DFT results

formula & system & functional & remark & BE(O 1s) relative to E$_{vac}$ of the surface prior to adsorption (single-line experimental calibration) [eV] & O 1s chemical shift referenced to the substrate's own O 1s line [eV] \\
\hline
α-cristobalite SiO$_{2}$(101) with 4.9 Q³ silanols/nm² & surface O atom (bonded to H and Si, and to Ga of the adsorbate; donating an H bond to O; level with the adsorbate-free surface's top heavy atom) beside intact adsorbed Ga(iPr)3, adsorbate coverage of 0.61 per nm² & PBEsol ΔSCF on r²SCAN+rVV10 geometries & its lab check passed, but had no case like this & 538.60 & 0.66 \\
hydroxylated monoclinic HfO2(-111), with 2.3 terminal OH, 2.3 bridging OH and 2.3 H2O per nm² & surface O atom (bonded to H and Hf, and to Zn of the adsorbate; level with the adsorbate-free surface's top heavy atom) beside the adsorbed product of the step O-H* + ZnEt2 → O-ZnEt* + C2H6, coverage 0.76 per nm² & HSE06 ΔSCF on r²SCAN+rVV10 geometries & its lab check passed, but had no case like this; the product may have lower forms & 535.97 & 1.24 \\